r2SCAN gives KBiCu$_{2}$F$_{8}$ in I422 an electron band mass of 13.00 m_0.